First-principles data

| Formula | Symmetry | System | Theory | Remark | Result |
|---|---|---|---|---|---|
| 3-layer stack of InSe in AbbA CaaC AbbA stacking | - | sites lettered from the bottom, anions in capitals | rev-vdW-DF2 with spin-orbit coupling | not checked against measurements | valence band maximum with respect to the top-side vacuum level, at 0.15 of the Γ→K distance -5.675 eV; VBM weight on layer 1 from the bottom 26 %; VBM weight on layer 2 from the bottom 47 %; VBM weight on layer 3 from the bottom 26 %; CBM at Γ vs. vacuum (top surface) -4.970 eV; share of the CBM partial charge density in layer 1 from the bottom 33 % |
| bare NiSi(010), in the setting Pnma, whose b is the shortest axis | - | surface Si atom (bonded to H, 4 Ni and Si; 0.1 Å above the adsorbate-free surface's top heavy atom) beside reacted B2H6 (split into B2H5 (on Ni and Si) and H (on Si)), coverage 0.89 per nm² | RPBE ΔSCF on r2SCAN+rVV10 geometries | its lab check passed, but had no case like this; the thin slab distorts; the surface is metastable, as it has a lower form; other products may be lower | Si 2p3/2 binding energy (referenced to the Fermi level, calibrated to one measured line) 99.26 eV; ΔBE(Si 2p3/2) vs. the substrate peak -0.41 eV |
| alpha-quartz SiO2 | - | complex of a substitutional Hf impurity at the Si site and an O-site vacancy, charge 0, atom: O with 1 Si at 1.61 Å and 1 Hf at 1.90 Å, 1.9 Å from the defect | PBEsol ΔSCF on r2SCAN geometries | such values missed their lab check | O 1s binding energy shift with respect to the pristine bulk -0.69 eV |
| diamond cubic Si | Fd-3m | complex of a substitutional C dopant and Cr in an interstitial position, charge 0, spin 2, about Cs symmetry | r2SCAN on HSE06 geometries | - | total spin population on the C atoms -0.04 electrons; total spin population on the Cr atoms 3.47 electrons; total spin population on the Si atoms 0.57 electrons |